{"formula": "(11-20) SnBaO3 surface", "sg": "R-3", "case": "film thickness 5.7 Å", "xc": "HSE12", "theoretical bandgap energy [eV]": 4.5, "observed": "bulk SnBaO3 (perovskite, Pm-3m): band gap = 3.1 eV"}
{"formula": "(010) Pd2Y7Se2 surface", "sg": "Imm2", "case": "film thickness 22.7 Å", "xc": "PBEsol", "theoretical bandgap energy [eV]": 0.0}
{"formula": "(001) AgV4S8 surface", "sg": "I-4m2", "case": "film thickness 14.4 Å", "xc": "HSE06", "theoretical bandgap energy [eV]": 0.0}
{"formula": "GeBiSbTe4", "sg": "C2/m", "xc": "HSE06@PBE", "theoretical bandgap energy [eV]": 0.7, "observed": "GeBiSbTe4 (trigonal, R-3m): band gap = 0.2 eV"}
{"formula": "NiCu", "sg": "I41/amd", "case": "(001) surface, 15.7 Å film", "xc": "HSE06", "theoretical bandgap energy [eV]": 0.0}
{"formula": "(100) In3Zn2 surface", "sg": "P4/mbm", "case": "film thickness 10.8 Å", "xc": "PBEsol", "theoretical bandgap energy [eV]": 0.0}
{"formula": "Mg2SeTe", "sg": "P3m1", "xc": "HSE06", "theoretical bandgap energy [eV]": 2.6}
{"formula": "Co2IrW", "case": "film, in (010) orientation,, t_film ≈ 9 Å, surface ∥ parent {10-10}_hex, Ni replacing the outermost Ir", "xc": "r2SCAN", "theoretical bandgap energy [eV]": 0.0}
{"formula": "ZrCl", "sg": "P-3m1", "case": "2D sheet, 1 ML", "xc": "HSE06+D3(BJ)", "theoretical bandgap energy [eV]": 0.0}
{"formula": "(010) Ba2SiO4 surface", "sg": "P21/m", "case": "film thickness 11.4 Å", "xc": "r²SCAN+D4", "theoretical bandgap energy [eV]": 4.2}
{"formula": "Heusler GaPd2Sc", "xc": "r²SCAN-L", "theoretical bandgap energy [eV]": 0.0}
{"formula": "(100) Ga3Ni2Ca2 surface", "sg": "C2/m", "case": "film thickness 4.5 Å", "xc": "SG4", "theoretical bandgap energy [eV]": 0.0}
{"formula": "Pb3SSe2", "sg": "C2/c", "case": "(010) surface, 19.2 Å film", "xc": "r²SCAN+rVV10", "theoretical bandgap energy [eV]": 0.4}
{"formula": "Al4Cu2W3", "sg": "C2/m", "xc": "PBEsol", "theoretical bandgap energy [eV]": 0.0}
{"formula": "Co6TaZrSc4", "sg": "I4/mmm", "xc": "PBEsol", "theoretical bandgap energy [eV]": 0.0}
{"formula": "(010) MoW4Ta2 surface", "sg": "Cm", "case": "film thickness 9.0 Å", "xc": "PBEsol", "theoretical bandgap energy [eV]": 0.0}